First-principles data

According to HSE06 hybrid DFT, substitutional CH₃ on the Te site in a freestanding 2H-MoTe₂ monolayer (remark: the same atoms are lower as another defect; may be a broken-symmetry spin state; such sites, shapes and spins missed their lab check) has a total magnetic moment (spin only) in charge state -2 of 1 μB.

At the HSE06 hybrid DFT level, an As dangling bond backed by one each of As, Ga and In, with an OH group added, near the interface of Al₂O₃ on As-terminated In₀.₅Ga₀.₅As(001) (interface 2: In₀.₅Ga₀.₅As(001)/Al₂O₃, lower In₀.₅Ga₀.₅As face, As termination, 1.3 Å into In₀.₅Ga₀.₅As) (remark: one site in one model; the passivant also bonds to other atoms) shows a net magnetic moment (spin only) in charge state 0 of 0.00 μB.

At the HSE06 hybrid DFT level, O_i near the SiO₂/Si-strained Si₀.₇₅Ge₀.₂₅(110) interface (8.7 Å into the Si0.75Ge0.25 from interface 1, bonded to 2 Si at charge 0) (remark: one site in one model) shows a net magnetic moment (spin only) in charge state 0 of 0.00 μB, a shortest bond length of the O atom, to Si, charge state 0 of 1.613 Å and an atomic charge of O in the intrinsic atomic orbital basis, charge state 0 of -0.92 e.

According to HSE06 hybrid DFT, interstitial H near the interface of Si3N4 on Si(111) (0.1 Å into the amorphous Si3N4 from interface 2, bonded to 1 N at charge +1, bonded to 1 Si at charge -1) (remark: one site in one model) has a net magnetic moment (spin only) in charge state 0 of 1 μB, a shortest bond length of the H atom, to Si, charge state 0 of 1.492 Å, an atomic charge of H in the intrinsic atomic orbital basis, charge state 0 of -0.13 e and a largest atomic Hirshfeld spin population, on Si, charge state 0 of 0.44 μB.

According to HSE06 hybrid DFT, V_O–Cl complex near the a-La₂O₃/a-SiO₂ interface (in the amorphous La₂O₃, 1.8 Å away from interface 1) (remark: one site in one model) has a net magnetic moment (spin only) in charge state 0 of 1 μB, a shortest bond length of the Cl atom, to La, charge state 0 of 2.959 Å, an atomic charge of Cl in the intrinsic atomic orbital basis, charge state 0 of -0.30 e and a largest atomic Hirshfeld spin population, on La, charge state 0 of 0.31 μB.

At the HSE06 hybrid DFT level, a Si dangling bond (backed by three C) with N in place of the Si near the interface of SiO2 on the polar faces of 4H-SiC (model 2) (0.8 Å deep in 4H-SiC, interface 1, Si-face (0001) 4H-SiC/SiO₂) (remark: one site in one model) shows a net magnetic moment (spin only) in charge state -2 of 0.00 μB, a shortest bond length of the N atom, to C, charge state -2 of 1.523 Å and an atomic charge of N in the intrinsic atomic orbital basis, charge state -2 of -0.62 e.

At the HSE06 hybrid DFT level, V_O with 2 N substituting for 2 adjacent O, near the amorphous Al₂O₃/amorphous InGa₃Zn₂O₈ interface (in the amorphous Al₂O₃, 0.7 Å away from interface 1) (remark: one site in one model; the defect moves or rebonds away from this site; a broken-symmetry spin state) shows a net magnetic moment (spin only) in charge state +5 of 1 μB and a largest atomic Hirshfeld spin population, on N, charge state +5 of 0.91 μB.

According to HSE06 hybrid DFT, V_Si near the SiO₂/Si(001) interface, model 3 (Si side of interface 1, 2.1 Å in, site bound to 4 Si) (remark: one site in one model; the defect moves or rebonds away from this site; its rebonding leaves an atom further out short of a bond) has a net magnetic moment (spin only) in charge state 0 of 0.00 μB and a shortest Si-Si distance across the vacancy in charge state 0 of 2.40 Å.

At the HSE06 hybrid DFT level, V_O with 2 N substituting for 2 adjacent O, near the amorphous SiO₂/amorphous InGaZnO₄ interface (in the amorphous InGaZnO₄, 1.3 Å away from interface 1) (remark: one site in one model; the defect moves or rebonds away from this site) shows a net magnetic moment (spin only) in charge state +5 of 1 μB and a largest atomic Hirshfeld spin population, on N, charge state +5 of 0.58 μB.

According to HSE06 hybrid DFT, Ti on Hf's site near the interface of monoclinic HfO2(001) on amorphous SiO2 (interface 2, 0.8 Å deep in monoclinic HfO₂, 7 bonds to O) (remark: one site in one model) has a net magnetic moment (spin only) in charge state -1 of 1 μB, a shortest bond length of the Ti atom, to O, charge state -1 of 1.826 Å, an atomic charge of Ti in the intrinsic atomic orbital basis, charge state -1 of 1.42 e and a largest atomic Hirshfeld spin population, on Ti, charge state -1 of 0.89 μB.

According to HSE06 hybrid DFT, O interstitial close to the Si(001)/HfO₂ interface (interface 2 (lower (001) face of Si, against HfO₂), 0.9 Å into the Si, coordinated by 2 Si in charge state 0 and by 2 Si in charge state -2) (remark: one site in one model) has a net magnetic moment (spin only) in charge state 0 of 0.00 μB, a shortest bond length of the O atom, to Si, charge state 0 of 1.614 Å and an atomic charge of O in the intrinsic atomic orbital basis, charge state 0 of -0.92 e.

According to HSE06 hybrid DFT, a Si dangling bond (backed by three Si, a model of the Pb1 centre) with added S near the interface of Si₄O₅N₂ on a Si(001) substrate (depth in Si = 1.1 Å, relative to interface 2) (remark: one site in one model; the passivant also bonds to other atoms) has a net magnetic moment (spin only) in charge state -1 of 0.00 μB, a shortest bond length of the S atom, to Si, charge state -1 of 2.130 Å and an atomic charge of S in the intrinsic atomic orbital basis, charge state -1 of -0.46 e.

At the HSE06 hybrid DFT level, a Si vacancy near the interface of Si2N2O on Si(001) (9.0 Å into the Si from interface 2, at a site bonded to 4 Si) (remark: one site in one model) shows a net magnetic moment (spin only) in charge state +2 of 0.00 μB and a shortest Si-Si distance across the vacancy in charge state +2 of 3.64 Å.

At the HSE06 hybrid DFT level, hafnium on the zinc site near the interface of a-HfO₂ on a-InGaZn₄O₇ (4-coordinated site (all O) in amorphous InGaZn₄O₇, 7.0 Å away from interface 1) (remark: one site in one model) shows a net magnetic moment (spin only) in charge state +2 of 0.00 μB, a shortest bond length of the Hf atom, to O, charge state +2 of 2.037 Å and an atomic charge of Hf in the intrinsic atomic orbital basis, charge state +2 of 1.61 e.

At the HSE06 hybrid DFT level, a V_O–F complex near the interface of Al₂O₃ with Ga-terminated GaAs(001) (0.1 Å into the amorphous Al2O3 from interface 1, the upper cation-terminated (001) face of GaAs against Al2O3) (remark: one site in one model) shows a net magnetic moment (spin only) in charge state -1 of 0.00 μB, a shortest bond length of the F atom, to Al, charge state -1 of 1.729 Å and an atomic charge of F in the intrinsic atomic orbital basis, charge state -1 of -0.50 e.

According to HSE06 hybrid DFT, interstitial O near the interfaces of Hf₀.₅Zr₀.₅O₂ on an interfacial SiO₂ layer on Si(001) (0.7 Å into the amorphous SiO2 from interface 2, the first interface of SiO2 with Hf0.5Zr0.5O2, bonded to 1 Hf + 2 Zr at charge 0, bonded to 1 Hf + 2 Si at charge -2) (remark: one site in one model; the defect moves or rebonds away from this site) has a net magnetic moment (spin only) in charge state 0 of 0.00 μB, a shortest bond length of the O atom, to Hf, charge state 0 of 2.031 Å and an atomic charge of O in the intrinsic atomic orbital basis, charge state 0 of -0.78 e.

According to rev-vdW-DF2 on r²SCAN+rVV10 geometries, free-standing graphene with a four-atom hole (one C and its three neighbours) (periodic model of the sheet, 68 atoms per cell) (remark: the spin state depends on the k-mesh) has a net spin magnetic moment μ_s of 0.01 μB.

According to HSE06 hybrid DFT, N on O's site with added H near the interface of amorphous Al2O3 on amorphous In3GaZn2O8 (2.4 Å into the amorphous In3GaZn2O8 from interface 1) (remark: one site in one model) has a net magnetic moment (spin only) in charge state +2 of 0.00 μB.

According to HSE06 hybrid DFT, a single germanium vacancy near the boundary between SiO₂ and (001) Si₀.₅Ge₀.₅ pseudomorphically strained to silicon (depth in Si₀.₅Ge₀.₅ = 2.1 Å relative to interface 1, first-shell neighbours 2×Ge, 2×Si) (remark: one site in one model; the defect moves or rebonds away from this site; its rebonding leaves an atom further out short of a bond) has a net magnetic moment (spin only) in charge state 0 of 0.00 μB and a shortest Si-Si distance across the vacancy in charge state 0 of 2.39 Å.